First-principles data

| formula | system | functional | remark | Si-H bond length in the transition state (breaking bond) [Å] | imaginary frequency of the transition state (magnitude, rigid slab) [cm^-1] | net Bader charge of the adsorbate at the transition state [e] | ZPE correction to the forward barrier [eV] |
|---|---|---|---|---|---|---|---|
| SiH3N(CH3)2* → SiH2N(CH3)2* + H* on the Ni-terminated (100) surface of δ-Ni2Si (b < a < c setting) with 2.9 CH2CHCH2/nm² preadsorbed | in-plane cell area 1.05 nm² | rev-vdW-DF2 | the layer rearranges into a higher form than its reference, and a lower one may exist | 2.18 | 129 | -0.09 | -0.05 |
| the reaction Si2H6* → SiH3SiH2* + H* on Si-terminated MnP-type RhSi(011) (axes b < a < c) precovered with 4.4 CH2CHCH2 per nm² | 1.58 nm² cell | rev-vdW-DF2 | the barrier may be too high, as the path starts above the reactants' lowest state; the layer rearranges into a higher form than its reference, and a lower one may exist; the saddle is mainly another motion than the bond's breaking | 1.57 | 24 | 0.00 | -0.02 |
| SiH3Cl* → SiH2Cl* + H* on Ru/Si-terminated CsCl-type RuSi(110) with 13.4 O/nm² preadsorbed | in-plane cell area 0.97 nm² | rev-vdW-DF2 | the layer has a lower arrangement that the search missed; the surface itself rearranges; counts from the reactant's rearranged layer; may include a further rebuilding of the surface | 2.31 | 489 | 0.02 | -0.01 |